Simulation summary

| formula | space group | method | modulus of elasticity in shear [GPa] | tensile modulus [GPa] |
|---|---|---|---|---|
| Ta10Sb5As2Te | Pm | r2SCAN+rVV10 | 68 | 173 |
| hexagonal gold indium antimonide Au2InSb | P-6m2 | r2SCAN | 24 | 66 |
| hexagonal intermetallic NaHg3 | P6_3/mmc | r2SCAN | 6 | 17 |
| cubic intermetallic Li2PdSn | F-43m | r2SCAN | 31 | 82 |